Computed values

| Formula | Symmetry | Case | Theory | Remark | Result |
|---|---|---|---|---|---|
| α-cristobalite SiO2(101) surface with 4.9 single silanol groups per nm² | - | surface O atom (bonded to H and Si, and to Ta of the adsorbate; donating an H bond to O; 0.1 Å above the adsorbate-free surface's top heavy atom) beside intact adsorbed TaI5, coverage 0.61 per nm² | r2SCAN ΔSCF on r2SCAN+rVV10 geometries | its lab check passed, but had no case like this | BE(O 1s) relative to E_vac of the surface prior to adsorption (single-line experimental calibration) 539.20 eV; O 1s chemical shift referenced to the substrate's own O 1s line 1.22 eV; initial-state term of ΔE_B(O 1s) relative to the substrate line 1.60 eV; relaxation contribution to the O 1s chemical shift with respect to the substrate peak -0.38 eV |
| Ga3AlP4 | P-43m | Ir_Al, an ordered alloy | HSE06 | a lower state may be missing; a charge may not be stable | no-phonon line energy for electron trapping by the defect in charge state +1 1.27 eV; E_rel (e⁻ capture at q = +1) 0.22 eV; average phonon energy ⟨ħω⟩ for electron trapping at a defect of charge +1 28 meV; S (Huang–Rhys, lower bound) for e⁻ capture at q = +1 7.9; classical barrier height E_b for radiationless electron capture at defect charge +1 1.22 eV; vertical emission energy for radiative electron capture by the +1 state 1.04 eV |
| gaseous In(C13H25N2)(Me)2 (C13H25N2 has SMILES CC(=CC(C)=NC(C)(C)C)[N-]C(C)(C)C) | - | from the crystal with space group Fdd2, 2 formula units per primitive cell, hypothetical packing copied from the Al analogue | rev-vdW-DF2 | - | total dipole moment μ_tot 1.55 D; d_avg(In–N) 2.233 Å; d_avg(In–C) 2.188 Å |
| hydroxylated monoclinic HfO2(-111) with terminal and bridging OH densities of 2.3 and 2.3 nm⁻² respectively | - | band of the Si-O stretch of O bonded to three Hf and Si (mixed with the bend of OH bonded to two Hf; 2 modes per cell) at the reacting site after the step O-H* + Si2Cl6 → O-Si(SiCl3)Cl2* + HCl (SiCl3 = trichlorosilyl), 1.3 nm² cell | r2SCAN+rVV10 | such values missed their lab check in r2SCAN+rVV10; the product may have lower forms | ω_harm (lowest mode of the band) 666 cm⁻¹; harmonic vibrational frequency of the band's highest mode 681 cm⁻¹ |